Relaxed structures from a DFT study of these cases:
- N on O's site with added H near the interface of amorphous SiO2 on amorphous InGaZnO4
- N on O's site near the interface of amorphous SiO2 on amorphous InGaZnO4

They can include metastable forms and reference structures, such as a clean host or a free molecule. Learned potentials proposed many of the starting structures, and made any amorphous part.

A periodic cell (Ga20HIn20NO149Si35Zn20, charge +4), relaxed in r2SCAN:
246
Lattice="11 0 0 0 11 0 0 0 26.3236" pbc="T T T"
O 4.638 10.282 0.023
O 6.818 4.55 0.066
Si 9.153 10.115 0.146
O 7.477 9.925 0.161
O 6.606 1.891 0.462
O 4.555 3.763 0.528
Zn 0.341 5.792 0.521
O 1.44 7.496 0.453
Zn 8.736 2.204 0.623
Ga 6.156 0.15 0.726
O 9.536 0.538 0.698
O 2.177 2.482 0.669
In 5.263 5.802 0.822
O 1.953 10.353 0.758
O 9.408 6.096 0.924
O 9.817 9.015 1.201
O 6.275 7.652 1.29
Ga 0.674 8.765 1.649
In 8.332 7.545 1.779
Zn 3.006 3.849 1.916
In 1.96 1.004 2.102
O 1.05 4.694 2.065
O 8.997 3.33 2.187
Zn 5.109 8.919 2.52
O 6.013 10.703 2.505
O 3.212 8.302 2.641
O 4.403 5.33 2.682
Ga 10.695 3.582 2.784
O 0.356 1.901 3.046
O 0.163 7.442 3.006
O 0.796 10.034 3.13
O 3.388 0.028 3.305
O 6.001 2.749 3.28
Zn 7.879 2.528 3.48
O 3.053 2.633 3.473
O 8.125 8.525 3.602
Zn 0.934 5.807 3.712
Ga 5.661 4.474 3.787
Zn 3.907 6.874 3.756
Ga 2.496 9.535 3.78
Zn 7.462 10.315 3.782
O 7.117 5.605 3.941
In 4.962 1.124 4.031
O 8.615 0.876 4.226
In 10.664 0.462 4.312
O 10.555 4.444 4.484
In 9.972 8.114 4.542
O 5.251 8.158 4.456
O 2.489 6.124 4.87
Zn 6.923 7.346 5.018
Ga 2.453 2.29 5.167
In 8.648 4.905 5.287
O 6.278 10.886 5.291
O 4.854 4.566 5.462
O 1.28 0.913 5.581
O 7.496 3.195 5.632
O 2.489 9.176 5.584
O 9.905 9.951 5.609
O 8.719 6.93 5.799
O 4.015 1.584 5.902
O 0.213 7.414 6.092
Ga 1.997 7.495 6.103
Zn 5.15 9.335 6.057
In 7.814 1.104 6.275
H 10.489 9.712 6.34
O 1.923 3.654 6.367
Ga 3.258 5.035 6.355
Zn 10.985 3.552 6.77
Ga 5.841 3.704 6.808
O 6.339 8.037 7.077
In 2.076 10.726 7.12
N 9.794 1.858 7.233
O 9.611 4.918 7.335
O 2.907 6.594 7.385
Ga 9.984 6.872 7.394
O 6.16 1.987 7.513
O 4.205 10.194 7.556
Ga 4.567 1.033 7.666
O 6.776 5.033 7.731
O 10.638 0.894 7.898
O 4.12 4.122 7.854
O 7.728 10.883 8.04
O 9.235 8.426 8.125
Ga 7.51 9.018 8.096
O 2.789 1.41 8.383
O 9.029 2.387 8.398
Zn 5.723 6.601 8.409
Ga 2.617 3.274 8.516
O 1.187 9.433 8.457
Ga 8.166 4.124 8.59
Zn 10.165 10.053 8.614
O 0.296 6.59 8.778
O 0.781 3.635 8.858
Ga 7.019 1.162 9.326
In 2.228 7.295 9.334
O 4.388 7.643 9.43
O 5.153 0.725 9.588
Zn 10.841 2.044 9.568
Ga 10.824 5.087 9.642
O 7.043 3.041 9.83
O 6.843 8.93 9.825
In 4.857 9.611 9.772
O 8.98 5.073 9.969
O 3.367 3.219 10.325
Zn 5.297 3.799 10.386
Zn 1.141 9.906 10.408
O 6.068 5.717 10.524
O 10.061 10.189 10.59
In 3.151 1.175 10.698
O 3.079 5.92 10.692
O 1.014 0.941 10.778
O 3.163 10.132 10.916
O 7.701 0.585 10.976
O 1.428 8.155 11.203
O 0.505 5.046 11.347
Ga 7.815 5.802 11.29
Ga 4.636 6.685 11.268
In 8.189 9.498 11.324
O 9.864 2.421 11.35
Zn 2.391 4.395 11.536
Ga 10.437 0.677 11.776
O 8.563 7.377 11.794
In 7.77 2.488 11.887
O 4.839 8.344 12.11
O 5.605 2.741 12.181
In 0.396 6.892 12.513
Zn 10.549 3.859 12.569
O 7.664 4.508 12.6
O 3.269 1.471 12.808
In 2.836 9.008 12.808
O 4.522 5.674 13.072
Si 4.838 1.736 13.285
O 7.462 9.479 13.349
O 9.875 10.864 13.277
O 5.681 0.404 13.455
O 2.281 4.379 13.498
O 10.252 5.504 13.62
O 2.272 7.015 13.57
O 10.402 8.302 13.674
Ga 5.762 8.785 13.673
O 1.354 10.124 13.69
Zn 8.531 7.753 13.756
O 0.034 2.532 13.926
In 5.952 4.317 13.904
O 8.338 1.979 13.971
Si 3.141 5.712 13.988
Si 10.837 9.812 14.102
Zn 7.469 0.246 14.22
In 2.222 2.481 14.398
O 6.6 7.281 14.395
O 4.623 2.754 14.53
O 4.17 9.184 14.573
Si 9.662 2.431 14.856
Si 9.866 5.379 15.194
O 9.303 3.897 15.437
O 3.523 5.619 15.544
O 8.713 6.51 15.506
O 6.531 4.971 15.702
Si 7.062 6.46 15.744
O 10.342 9.93 15.652
O 9.953 1.465 16.097
O 0.16 5.651 16.09
Si 4.144 9.743 16.132
O 5.486 10.648 16.197
O 1.97 2.09 16.295
O 7.932 10.909 16.361
O 2.832 10.597 16.486
Si 9.577 10.983 16.603
O 4.376 3.712 17.126
Si 3.611 5.113 17.105
O 6.679 7.278 17.064
Si 6.555 0.241 17.249
O 4.345 8.53 17.155
Si 2.484 0.975 17.324
O 6.319 1.829 17.394
Si 0.591 5.535 17.646
O 2.105 4.967 17.671
Si 5.317 7.492 17.931
Si 4.983 2.535 18.031
O 4.466 6.132 18.021
O 3.844 1.383 18.12
O 9.909 10.76 18.145
O 0.557 7.038 18.244
O 1.318 0.744 18.409
O 10.556 4.584 18.454
O 6.519 10.517 18.678
Si 10.862 0.691 19.099
O 10.061 2.096 19.207
O 5.827 8.075 19.351
O 5.407 3.119 19.477
O 2.588 8.149 19.57
Si 10.303 3.604 19.726
Si 1.147 7.412 19.695
Si 5.903 9.619 19.888
O 4.367 9.977 20.27
O 3.101 3.985 20.363
O 1.351 6.031 20.499
O 0.155 8.401 20.499
O 0.041 0.036 20.551
O 0.623 3.518 20.637
Si 4.671 3.883 20.688
O 9.094 4.168 20.684
Si 3.305 8.894 20.827
O 5.185 5.411 20.877
Si 1.757 4.569 21.023
O 6.765 9.835 21.221
Si 0.551 9.733 21.349
O 2.151 9.694 21.631
O 3.995 7.73 21.747
O 4.883 3.07 22.067
Si 4.94 6.461 22.078
Si 8.774 4.021 22.264
O 6.413 6.997 22.447
O 7.476 3.106 22.492
O 1.893 4.699 22.622
Si 6.749 10.426 22.744
O 6.061 0.884 22.83
O 10.832 9.737 22.781
Si 6.069 2.476 22.98
O 10.094 3.447 22.998
O 8.83 8.061 22.997
O 8.464 5.437 23.112
O 8.322 10.645 23.113
O 4.301 5.624 23.348
Si 7.751 6.919 23.295
Si 9.411 9.513 23.461
Si 2.859 5.037 23.846
O 6.021 9.432 23.77
O 5.772 2.908 24.525
Si 10.482 3.401 24.568
O 2.915 3.656 24.72
O 2.22 6.276 24.709
O 0.652 2.325 24.835
O 7.396 6.939 24.911
O 2.738 9.05 25
O 2.881 0.868 25.083
O 9.679 9.567 25.055
O 10.789 4.894 25.184
O 9.038 3.113 25.309
Si 2.188 2.342 25.367
In 5.967 8.506 25.536
In 8.612 5.228 25.559
Si 2.634 7.541 25.621
Si 3.034 10.426 25.84
Si 5.884 3.211 26.095
O 4.202 7.246 26.063

A periodic cell (Ga20HIn20NO149Si35Zn20, charge +3, net moment 1 μB), relaxed in r2SCAN:
246
Lattice="11 0 0 0 11 0 0 0 26.3236" pbc="T T T"
O 6.869 4.56 0.075
Si 9.271 10.116 0.147
O 4.653 10.312 0.083
O 7.58 10.01 0.228
O 6.671 1.923 0.438
Zn 8.802 2.161 0.514
O 4.594 3.808 0.546
Zn 0.444 5.815 0.461
O 1.529 7.498 0.529
O 9.732 0.563 0.59
Ga 6.189 0.185 0.68
O 2.112 2.565 0.66
O 2.006 10.432 0.807
In 5.37 5.84 0.895
O 9.558 6.045 1.004
O 6.628 7.493 1.137
O 9.954 9.036 1.188
Zn 2.988 3.923 1.9
In 8.593 7.558 1.919
Ga 0.832 8.746 1.853
In 1.849 1.077 2.093
O 9.005 3.339 2.056
O 1.041 4.793 2.122
O 5.899 10.888 2.465
O 4.264 5.483 2.66
Zn 4.492 9.473 2.67
Ga 10.628 3.718 2.757
O 2.601 8.525 2.867
O 10.869 7.559 3.147
O 0.385 2.102 3.209
O 5.882 2.964 3.15
O 0.579 10.243 3.156
O 3.366 0.006 3.336
Zn 7.74 2.677 3.279
O 3.047 2.588 3.385
Zn 3.64 7.055 3.65
O 8.091 8.663 3.644
Zn 0.743 5.948 3.744
Zn 7.328 10.401 3.686
Ga 5.53 4.643 3.795
O 6.987 5.778 3.869
In 4.892 1.325 3.957
O 8.428 1.031 4.062
Ga 2.128 9.918 4.142
In 10.461 0.648 4.307
O 5.033 8.332 4.289
O 10.34 4.566 4.459
In 9.854 8.365 4.796
O 2.333 6.206 4.858
Zn 6.785 7.535 4.863
Ga 2.348 2.244 5.08
O 6.133 10.982 5.201
In 8.418 5.037 5.289
O 1.391 0.664 5.373
O 7.23 3.336 5.523
O 4.739 4.718 5.455
O 9.691 10.269 5.723
O 8.575 7.035 5.825
O 2.41 9.178 5.772
O 3.982 1.756 5.851
Zn 5.015 9.432 5.971
O 1.731 3.668 6.098
In 7.641 1.184 6.161
O 0.106 7.493 6.221
Ga 1.897 7.488 6.194
Ga 3.08 4.998 6.279
Zn 10.827 3.703 6.422
H 10.14 10.563 6.581
N 9.463 2.26 6.841
Ga 5.691 3.741 6.766
O 6.254 8.146 6.951
O 9.46 4.952 7.289
In 1.893 10.658 7.299
O 2.83 6.506 7.39
O 6.065 2.043 7.491
Ga 9.887 6.8 7.46
O 4.144 10.246 7.53
Ga 4.473 1.085 7.594
O 3.941 4.063 7.758
O 6.66 5.03 7.75
O 10.926 0.197 7.865
O 7.583 10.934 7.922
Ga 7.469 9.079 8.008
O 9.101 2.44 8.181
Zn 5.669 6.655 8.246
O 9.11 8.292 8.24
O 2.731 1.404 8.371
Ga 2.572 3.251 8.627
Ga 8.088 4.111 8.585
O 1.464 9.077 8.668
Zn 10.428 9.556 8.75
O 0.739 3.494 8.83
O 0.239 6.451 8.815
Zn 10.918 1.691 9.111
Ga 6.932 1.087 9.299
In 2.212 7.174 9.368
O 4.418 7.563 9.416
O 5.081 0.719 9.569
In 4.776 9.585 9.636
Ga 10.813 4.916 9.661
O 6.776 8.962 9.731
O 7.054 2.957 9.79
O 8.966 4.976 9.976
O 3.386 3.168 10.367
Zn 5.325 3.731 10.443
Zn 1.233 9.805 10.544
O 6.085 5.592 10.589
O 10.075 10.008 10.649
O 1.012 0.83 10.67
In 3.152 1.118 10.723
O 3.119 5.848 10.725
O 7.704 0.507 10.915
O 3.237 10.083 10.994
Ga 4.69 6.631 11.242
O 9.855 2.351 11.28
Ga 7.823 5.71 11.31
O 1.51 8.054 11.312
In 8.137 9.407 11.254
O 0.54 4.952 11.357
Ga 10.409 0.613 11.647
Zn 2.426 4.342 11.603
O 8.478 7.321 11.788
In 7.804 2.397 11.855
O 4.887 8.243 12.147
O 5.648 2.656 12.176
Zn 10.517 3.764 12.516
O 7.733 4.405 12.619
In 0.491 6.788 12.583
O 3.292 1.453 12.83
In 2.914 8.915 12.864
O 4.592 5.594 13.11
Si 4.872 1.685 13.301
O 7.51 9.445 13.326
O 9.985 10.882 13.252
O 5.694 0.339 13.474
O 2.34 4.326 13.559
O 10.278 5.429 13.617
O 10.442 8.268 13.62
O 2.344 6.942 13.658
Zn 8.591 7.717 13.736
Ga 5.833 8.708 13.675
O 1.434 10.05 13.723
O 0.066 2.514 13.926
In 6.034 4.247 13.932
O 8.364 1.921 13.983
Si 3.23 5.642 14.039
Si 10.89 9.778 14.057
Zn 7.496 0.195 14.207
In 2.214 2.416 14.409
O 6.705 7.248 14.438
O 4.703 2.702 14.548
O 4.264 9.106 14.612
Si 9.699 2.371 14.851
Si 9.927 5.304 15.199
O 9.345 3.832 15.456
O 8.806 6.451 15.544
O 3.629 5.578 15.592
O 10.371 9.866 15.609
O 6.607 4.929 15.727
Si 7.158 6.409 15.776
O 10.024 1.403 16.084
O 0.252 5.566 16.064
Si 4.239 9.68 16.159
O 5.559 10.613 16.233
O 2.048 2.02 16.316
O 7.997 10.863 16.386
O 2.918 10.523 16.502
Si 9.645 10.92 16.583
Si 3.701 5.075 17.145
O 6.782 7.216 17.108
O 4.445 3.662 17.164
O 4.452 8.477 17.193
Si 6.633 0.2 17.282
Si 2.575 0.902 17.333
O 6.4 1.789 17.44
Si 0.665 5.493 17.629
O 2.188 4.956 17.7
Si 5.422 7.439 17.97
O 3.927 1.323 18.134
Si 5.054 2.486 18.064
O 4.565 6.081 18.07
O 10.011 10.685 18.118
O 0.581 7.001 18.217
O 1.426 0.644 18.428
O 10.638 4.531 18.427
O 6.602 10.476 18.714
Si 10.953 0.62 19.075
O 10.184 2.039 19.142
O 5.922 8.035 19.391
O 5.447 3.075 19.516
O 2.607 8.118 19.535
Si 10.385 3.54 19.688
Si 1.163 7.389 19.671
Si 5.957 9.586 19.916
O 4.402 9.931 20.224
O 3.156 4.018 20.401
O 0.086 0.005 20.549
O 1.357 6.016 20.487
O 0.182 8.384 20.482
O 0.683 3.501 20.64
O 9.121 4.042 20.59
Si 4.724 3.863 20.719
Si 3.339 8.852 20.789
O 5.292 5.372 20.909
Si 1.793 4.577 21.044
Si 0.596 9.703 21.346
O 6.755 9.824 21.282
O 2.198 9.655 21.608
O 4.028 7.686 21.7
O 4.905 3.033 22.091
Si 5.003 6.452 22.077
Si 8.804 3.99 22.177
O 7.505 3.088 22.475
O 6.444 7.049 22.455
O 1.923 4.756 22.642
O 10.898 9.729 22.788
Si 6.803 10.423 22.802
O 6.102 0.875 22.902
O 10.128 3.447 22.934
O 8.532 5.455 22.867
O 8.882 8.081 22.888
Si 6.107 2.472 23.006
O 8.393 10.661 23.088
Si 7.85 6.894 23.192
O 4.353 5.63 23.348
Si 9.457 9.502 23.436
Si 2.907 5.074 23.866
O 6.134 9.447 23.886
O 5.802 2.941 24.534
Si 10.514 3.45 24.502
O 2.953 3.687 24.725
O 0.683 2.368 24.771
O 2.321 6.314 24.763
O 7.572 6.874 24.813
O 9.669 9.5 25.035
O 2.912 0.917 25.113
O 10.835 4.94 25.12
O 2.76 9.087 25.062
O 9.078 3.17 25.255
Si 2.197 2.386 25.361
In 6.21 8.442 25.611
In 8.678 5.261 25.656
Si 2.721 7.579 25.697
Si 3.069 10.474 25.878
Si 5.919 3.25 26.106
O 4.281 7.323 26.179

A periodic cell (Ga20HIn20NO149Si35Zn20, charge +3, net moment 1 μB), relaxed in r2SCAN:
246
Lattice="11 0 0 0 11 0 0 0 26.3236" pbc="T T T"
O 6.852 4.56 0.048
Si 9.263 10.118 0.135
O 4.654 10.312 0.085
O 7.573 10.011 0.22
O 6.681 1.925 0.455
Zn 8.816 2.164 0.488
Zn 0.426 5.809 0.476
O 1.502 7.502 0.513
O 9.733 0.564 0.571
O 4.594 3.777 0.562
Ga 6.19 0.184 0.689
O 2.075 2.561 0.683
O 2.003 10.441 0.805
In 5.344 5.83 0.868
O 9.538 6.056 0.987
O 6.597 7.485 1.12
O 9.939 9.047 1.184
Ga 0.804 8.748 1.839
Zn 2.959 3.911 1.909
In 8.569 7.564 1.897
O 9.018 3.353 2.026
In 1.79 1.062 2.12
O 1.02 4.795 2.148
O 5.902 10.896 2.474
O 4.241 5.467 2.642
Zn 4.503 9.473 2.667
Ga 10.627 3.696 2.784
O 2.594 8.503 2.835
O 10.841 7.592 3.146
O 0.609 10.274 3.131
Zn 7.738 2.669 3.203
O 5.886 2.957 3.217
O 0.334 2.074 3.277
O 3.352 10.991 3.348
O 3.016 2.58 3.398
Zn 3.621 7.04 3.628
O 8.013 8.634 3.599
Zn 7.339 10.405 3.712
Ga 5.493 4.646 3.788
Zn 0.709 5.99 3.756
O 6.96 5.757 3.873
In 4.858 1.316 3.963
O 8.38 1.087 4.11
Ga 2.132 9.859 4.11
O 4.993 8.32 4.285
In 10.437 0.576 4.39
O 10.31 4.587 4.462
Zn 6.758 7.544 4.837
In 9.797 8.423 4.796
O 2.332 6.211 4.855
Ga 2.325 2.265 5.104
O 6.077 10.958 5.199
In 8.38 5.058 5.296
O 1.351 0.724 5.459
O 4.742 4.71 5.465
O 7.29 3.307 5.661
O 9.614 10.242 5.703
O 8.528 7.056 5.831
O 2.375 9.201 5.774
O 3.967 1.778 5.866
Zn 4.949 9.424 5.965
In 7.574 1.157 6.135
O 1.738 3.707 6.123
O 0.086 7.387 6.126
Ga 1.87 7.505 6.183
Zn 10.842 3.87 6.348
Ga 3.089 5.03 6.288
Ga 5.686 3.74 6.79
O 6.23 8.181 6.935
N 9.737 2.252 6.961
H 10.221 1.307 7.194
O 9.467 4.999 7.285
In 1.852 10.721 7.31
O 2.836 6.551 7.382
Ga 9.889 6.858 7.443
O 6.039 2.029 7.516
O 4.115 10.253 7.54
Ga 4.447 1.087 7.6
O 6.645 5.069 7.743
O 3.953 4.105 7.779
Ga 7.478 9.109 7.947
O 7.638 10.98 7.906
O 0.03 0.46 8.139
O 9.051 2.484 8.102
Zn 5.648 6.687 8.207
O 9.129 8.36 8.225
O 2.755 1.436 8.424
Ga 8.091 4.172 8.538
O 1.393 9.12 8.616
Zn 10.319 9.774 8.621
Ga 2.607 3.282 8.669
O 0.24 6.504 8.798
O 0.785 3.556 8.923
Ga 6.927 1.1 9.298
In 2.206 7.229 9.353
O 4.424 7.568 9.408
Zn 0.039 1.823 9.493
O 5.099 0.708 9.589
In 4.79 9.583 9.623
Ga 10.829 4.992 9.671
O 6.8 8.991 9.682
O 7.091 2.972 9.765
O 8.98 4.973 9.963
O 3.429 3.174 10.407
Zn 5.362 3.732 10.46
Zn 1.197 9.816 10.492
O 6.095 5.593 10.606
O 3.107 5.875 10.705
O 10.096 10.061 10.65
In 3.221 1.108 10.762
O 7.703 0.515 10.906
O 1.105 0.827 10.905
O 3.235 10.057 10.957
Ga 4.689 6.634 11.231
In 8.164 9.405 11.208
O 9.924 2.31 11.273
Ga 7.841 5.714 11.297
O 1.488 8.074 11.3
O 0.538 4.979 11.372
Zn 2.434 4.369 11.594
Ga 10.463 0.571 11.775
In 7.844 2.4 11.828
O 8.525 7.318 11.759
O 4.894 8.247 12.135
O 5.692 2.632 12.185
Zn 10.552 3.77 12.533
O 7.767 4.4 12.599
In 0.489 6.801 12.587
In 2.909 8.922 12.836
O 3.36 1.396 12.869
O 4.598 5.583 13.096
Si 4.935 1.661 13.328
O 7.531 9.431 13.275
O 9.962 10.84 13.346
O 5.763 0.32 13.502
O 2.354 4.313 13.551
O 10.287 5.425 13.625
O 2.356 6.935 13.635
Zn 8.582 7.71 13.712
O 10.443 8.239 13.674
Ga 5.838 8.746 13.657
O 1.429 10.022 13.755
O 0.092 2.49 13.914
In 6.056 4.246 13.91
O 8.407 1.932 13.953
Si 3.239 5.636 14.029
Si 10.9 9.736 14.129
Zn 7.593 0.174 14.171
In 2.258 2.399 14.398
O 6.705 7.274 14.43
O 4.751 2.695 14.557
O 4.259 9.123 14.591
Si 9.728 2.365 14.85
Si 9.931 5.307 15.206
O 9.377 3.822 15.464
O 8.8 6.445 15.54
O 3.625 5.573 15.585
O 6.603 4.941 15.705
O 10.396 9.83 15.681
Si 7.153 6.421 15.763
O 10.037 1.382 16.075
O 0.251 5.587 16.071
Si 4.23 9.677 16.146
O 5.553 10.601 16.237
O 2.055 2.023 16.304
O 8.001 10.858 16.377
O 2.913 10.524 16.497
Si 9.645 10.912 16.608
Si 3.698 5.07 17.139
O 6.773 7.22 17.099
O 4.443 3.658 17.16
O 4.433 8.462 17.169
Si 6.633 0.194 17.273
Si 2.57 0.903 17.328
O 6.396 1.783 17.435
Si 0.667 5.503 17.633
O 2.186 4.952 17.696
Si 5.409 7.438 17.958
O 3.92 1.322 18.135
Si 5.051 2.482 18.061
O 4.561 6.076 18.063
O 0.597 7.01 18.225
O 9.984 10.702 18.151
O 1.41 0.651 18.412
O 10.631 4.549 18.43
O 6.609 10.474 18.708
Si 10.948 0.636 19.086
O 10.181 2.055 19.146
O 5.907 8.037 19.377
O 5.445 3.073 19.513
O 2.62 8.129 19.542
Si 10.377 3.557 19.69
Si 1.177 7.398 19.678
Si 5.962 9.585 19.909
O 4.412 9.94 20.234
O 3.151 4.007 20.394
O 1.374 6.027 20.498
O 0.195 8.398 20.482
O 0.101 0.025 20.559
O 0.676 3.516 20.639
O 9.111 4.054 20.594
Si 4.719 3.861 20.716
Si 3.348 8.862 20.799
O 5.276 5.372 20.908
Si 1.796 4.579 21.044
O 6.769 9.81 21.272
Si 0.606 9.715 21.351
O 2.207 9.666 21.615
O 4.029 7.692 21.711
O 4.904 3.035 22.09
Si 4.998 6.451 22.081
Si 8.8 3.993 22.183
O 6.444 7.041 22.447
O 7.503 3.091 22.484
O 1.93 4.738 22.643
O 10.899 9.732 22.788
Si 6.805 10.417 22.789
O 6.102 0.868 22.873
O 10.132 3.453 22.927
O 8.531 5.455 22.883
O 8.883 8.08 22.877
Si 6.103 2.464 23.001
O 8.392 10.659 23.084
Si 7.847 6.898 23.19
O 4.351 5.629 23.356
Si 9.457 9.5 23.43
Si 2.899 5.082 23.87
O 6.129 9.445 23.872
O 5.79 2.905 24.537
Si 10.515 3.454 24.496
O 2.3 6.339 24.733
O 0.68 2.37 24.771
O 2.936 3.711 24.76
O 7.565 6.888 24.81
O 9.664 9.493 25.029
O 2.919 0.936 25.128
O 10.835 4.939 25.125
O 2.753 9.103 25.061
O 9.069 3.175 25.233
Si 2.186 2.396 25.382
In 8.668 5.264 25.639
In 6.187 8.447 25.604
Si 2.697 7.59 25.684
Si 3.067 10.486 25.884
Si 5.915 3.235 26.104
O 4.254 7.318 26.168

A periodic cell (Ga20HIn20NO149Si35Zn20, charge +2), relaxed in r2SCAN:
246
Lattice="11 0 0 0 11 0 0 0 26.3236" pbc="T T T"
Si 9.266 10.115 0.123
O 4.643 10.275 0.137
O 7.57 9.987 0.184
O 6.675 1.914 0.405
O 1.49 7.457 0.498
O 9.693 0.561 0.586
Zn 8.798 2.186 0.626
O 4.601 3.769 0.564
Zn 0.42 5.755 0.561
Ga 6.206 0.181 0.669
O 2.113 2.53 0.74
O 1.97 10.411 0.844
In 5.352 5.812 0.887
O 9.517 6.024 0.981
O 6.577 7.495 1.147
O 9.949 9.028 1.161
Ga 0.819 8.712 1.829
In 8.569 7.542 1.885
Zn 2.987 3.892 1.972
In 1.823 1.034 2.19
O 9.022 3.327 2.176
O 1.053 4.771 2.22
O 5.949 10.877 2.453
Zn 4.567 9.417 2.605
O 4.284 5.43 2.674
O 2.666 8.43 2.76
Ga 10.661 3.681 2.876
O 10.903 7.515 3.106
O 5.933 2.905 3.178
O 0.37 2.038 3.321
O 0.624 10.195 3.255
O 3.396 10.939 3.338
O 3.065 2.531 3.449
Zn 7.8 2.652 3.453
O 8.117 8.622 3.609
Zn 7.392 10.369 3.645
Zn 3.659 6.999 3.704
Ga 5.576 4.599 3.784
O 7.016 5.761 3.873
Zn 0.79 5.968 3.906
In 4.916 1.266 3.959
O 8.498 0.953 4.143
Ga 2.224 9.719 4.059
O 5.065 8.296 4.231
O 10.368 4.571 4.537
In 10.556 0.61 4.575
Zn 6.813 7.543 4.836
In 9.925 8.369 4.754
O 2.391 6.266 4.97
Ga 2.445 2.244 5.187
O 6.143 10.875 5.174
In 8.441 5.105 5.317
O 4.792 4.641 5.443
O 7.318 3.303 5.528
O 1.427 0.755 5.6
O 2.58 9.183 5.729
O 8.608 7.102 5.843
O 9.809 10.135 5.827
O 4.112 1.76 5.907
Zn 4.949 9.361 5.943
O 1.815 3.701 6.134
O 0.2 7.341 6.116
In 7.672 0.964 6.156
H 8.891 2.855 6.241
Ga 3.153 5.027 6.261
Zn 10.941 3.759 6.523
Ga 1.955 7.633 6.523
N 9.548 2.232 6.728
Ga 5.711 3.625 6.753
O 6.207 8.044 6.91
O 9.492 4.982 7.282
In 2.009 10.655 7.342
O 3.153 6.513 7.409
O 6.194 1.898 7.502
Ga 9.991 6.853 7.455
O 4.238 10.188 7.568
Ga 4.551 1.006 7.67
O 6.637 4.978 7.707
O 4.006 4.001 7.762
Zn 9.877 10.173 7.784
O 7.813 10.765 7.92
Ga 7.434 8.849 8.021
O 9.068 2.424 8.139
Zn 5.393 6.543 8.058
O 1.668 8.753 8.229
O 9.208 8.353 8.265
O 2.84 1.359 8.428
Ga 8.086 4.107 8.544
O 0.296 0.168 8.552
Ga 2.644 3.185 8.658
O 0.39 6.366 8.713
O 0.788 3.442 8.833
Ga 6.995 1.066 9.251
Zn 10.635 1.826 9.298
In 2.345 7.062 9.414
O 4.501 7.513 9.485
O 5.181 0.623 9.617
Ga 10.868 4.898 9.614
O 7.079 2.953 9.766
O 6.869 8.893 9.767
In 4.823 9.518 9.787
O 9.026 4.933 9.915
Zn 0.974 9.603 9.999
O 3.481 3.107 10.389
Zn 5.384 3.717 10.516
O 6.188 5.572 10.718
O 3.237 5.739 10.729
O 2.953 10.066 10.731
O 7.839 0.471 10.778
In 3.221 1.088 10.88
O 10.39 10.195 10.91
In 8.455 9.404 11.046
O 9.947 2.281 11.172
O 1.423 8.018 11.156
O 0.53 4.952 11.328
Ga 7.964 5.695 11.287
Ga 4.764 6.601 11.332
Zn 2.392 4.268 11.567
O 8.882 7.223 11.705
In 7.9 2.341 11.761
Ga 10.723 0.706 11.942
O 1.369 1.526 11.869
O 4.83 8.385 12.032
O 5.793 2.463 12.149
Zn 10.476 3.805 12.495
In 0.323 6.834 12.461
O 7.896 4.35 12.566
In 2.779 8.887 12.742
O 3.663 1.134 12.968
O 7.669 9.382 12.995
O 4.645 5.559 13.102
Si 5.186 1.5 13.394
O 2.302 6.815 13.444
O 5.971 0.084 13.488
O 2.461 4.125 13.492
Ga 5.82 9.084 13.523
O 9.966 10.951 13.467
O 10.288 5.446 13.637
Zn 8.579 7.759 13.643
O 10.476 8.298 13.721
O 1.412 10.115 13.739
In 1.971 2.022 13.938
O 8.273 1.97 13.948
O 10.864 2.579 13.939
In 6.177 4.171 13.89
Si 3.203 5.54 13.939
Zn 7.908 0.058 13.994
Si 10.9 9.79 14.186
O 6.635 7.595 14.413
O 4.145 9.172 14.483
O 5.272 2.488 14.638
Si 9.537 2.454 14.886
Si 9.823 5.372 15.185
O 8.704 6.56 15.413
O 9.164 3.924 15.461
O 3.488 5.602 15.52
O 6.462 5.167 15.59
Si 7.044 6.629 15.663
O 10.423 9.915 15.745
O 2.137 1.95 15.914
O 9.846 1.467 16.119
O 0.098 5.606 16.12
Si 4.116 9.645 16.059
O 5.444 10.564 16.2
O 7.94 10.78 16.363
O 2.794 10.459 16.472
Si 9.564 10.958 16.632
O 4.42 3.675 17.04
Si 3.629 5.063 17.044
Si 2.489 0.944 17.101
O 6.712 7.316 17.076
O 4.31 8.417 17.075
Si 6.546 0.15 17.208
O 6.331 1.741 17.392
O 2.126 4.906 17.65
Si 0.614 5.478 17.64
Si 4.974 2.475 17.944
Si 5.31 7.443 17.893
O 3.799 1.361 17.981
O 4.496 6.058 17.989
O 1.258 0.873 18.147
O 0.586 6.98 18.25
O 9.898 10.754 18.181
O 10.599 4.537 18.485
O 6.512 10.453 18.666
Si 10.928 0.698 19.026
O 10.09 2.064 19.248
O 5.771 8.032 19.336
O 5.346 3.054 19.416
O 2.606 8.081 19.58
Si 1.15 7.375 19.7
Si 10.342 3.567 19.754
Si 5.886 9.573 19.875
O 4.352 9.938 20.271
O 0.294 0.039 20.442
O 3.119 4.034 20.39
O 0.165 8.406 20.465
O 1.31 6.023 20.562
O 0.654 3.497 20.683
Si 4.692 3.842 20.653
O 9.108 4.101 20.685
Si 3.337 8.813 20.835
O 5.282 5.341 20.874
Si 1.77 4.571 21.07
O 6.718 9.775 21.238
Si 0.615 9.724 21.311
O 4.052 7.651 21.732
O 2.188 9.575 21.683
O 4.908 3.003 22.018
Si 5.014 6.397 22.07
Si 8.8 3.97 22.267
O 6.472 6.97 22.438
O 7.493 3.07 22.527
O 1.927 4.693 22.668
O 10.827 9.822 22.701
Si 6.739 10.379 22.76
O 6.055 0.842 22.85
O 8.896 8.059 22.888
Si 6.07 2.439 22.979
O 10.121 3.4 23.006
O 8.543 5.418 23.028
O 8.319 10.626 23.074
Si 7.851 6.891 23.229
O 4.367 5.563 23.339
Si 9.432 9.513 23.406
O 6.062 9.405 23.846
Si 2.911 5.043 23.879
O 5.728 2.884 24.509
Si 10.527 3.409 24.574
O 2.325 6.323 24.709
O 0.693 2.323 24.838
O 2.933 3.683 24.788
O 7.561 6.926 24.842
O 9.69 9.534 25
O 2.743 9.082 25.094
O 2.93 0.907 25.18
O 10.868 4.899 25.174
O 9.091 3.144 25.329
Si 2.202 2.371 25.438
In 8.676 5.251 25.612
In 6.157 8.441 25.608
Si 2.695 7.555 25.688
Si 3.052 10.454 25.931
Si 5.903 3.227 26.073
O 4.255 7.29 26.17
O 6.839 4.56 26.308
